First-principles data

Compound  Case  Functional  Remark  Result
hydroxylated (-111) surface of monoclinic HfO2 with 2.3 terminal OH/nm² and 2.3 bridging OH/nm²  band of the skeletal bend at S bonded to C and two Hf (mixed with the skeletal bend at Hf bonded to six O and S; skeletal bend at CH2 bonded to C and S; one mode per cell) at the reacting site after the step OH* + EtSH → SEt* + H2O, 1.3 nm² surface cell  r²SCAN+rVV10  not checked against measurements; the product may have lower forms  IR intensity per cell with the field normal to the surface 0.5 km/mol
clean α-Al2O3(0001) surface  F atom (bonded to Al of the surface; F-surface Al 1.66 Å) of reacted MoF6 (split into F4Mo (on Al and O) and 2 × F (on Al)), adsorption density 0.73 nm⁻²  PBEsol ΔSCF on r²SCAN+rVV10 geometries  not checked against measurements; other products may be lower  F 1s core-electron binding energy shift (ΔCEBE) relative to F bound to Mo in an isolated MoF6 molecule -4.15 eV